Within DFT (r2SCAN), an O atom (bonded to 1 In, 1 Ga and 1 Zn; 3.16 Å from the defect) at an O vacancy (charge 0; the missing O was bonded to 2 In and 1 Ga; nearest metals In at 1.3 Å, In at 1.9 Å, Ga at 2.6 Å, Zn at 3.1 Å and In at 3.9 Å) in amorphous phase of In-Ga-Zn-O with 4:1:1 cation stoichiometry (remark: such values missed their lab check; a learned potential made the glass) is found to have a NQCC C_Q for ¹⁷O of 4.70 MHz and a quadrupolar asymmetry parameter η$_{Q}$ of 0.45.

Silicon incorporated on the gallium sublattice next to nitrogen incorporated on the oxygen sublattice in IGZO (InGaZnO$_{4}$) [P2/m] (ordered cation arrangement, O site bonded to 2 Ga and 2 Zn at 2.03 Å on average, net magnetization 1 μB (q = +3), 0 μB (q = +2)) was studied in HISS (remark: the pair isn't bound at some charges; such values missed their lab check), where its free-to-bound emission linewidth at 0 K (electron capture in charge state +3) equals 0.54 eV.

Mn5 cluster on Pt(111) (energetically best arrangement flat on the substrate) was studied in r2SCAN+rVV10, where its shortest Mn-Mn distance in the cluster equals 2.88 angstrom, its min. distance to a surface platinum atom equals 2.49 angstrom, its Bader charge transfer from the cluster to the support (positive when the cluster loses electrons) equals 3.28 e, its net Hirshfeld spin moment of the cluster equals 4.9 μB and its adhesion energy from a single-point free-cluster reference at the supported geometry (positive if bound) equals 16.53 eV.

Within RPBE//rev-vdW-DF2, AlH(CH3)2 adsorbed on Al/Co-terminated CoAl(110) precovered with 3.3 CH2CHCH2 per nm² (0.91 nm² cell) (remark: the same calculation in rev-vdW-DF2 missed its lab check on clean surfaces; an adsorbed state may be short-lived; it may split as it lands) is found to have a ΔE$_{ads}$ relative to the clean surface (positive = weaker adsorption) of 0.66 eV.